First-principles data

orthorhombic ordered Ge0.1Si0.9 (space group Imm2) was studied in PET-OMAD-S (machine-learned potential), where its bulk modulus equals 86 GPa.

Within PET-OMat-S (machine-learned potential), Hf3W5N8 (space group Pmm2) is found to have a bulk modulus of 335 GPa.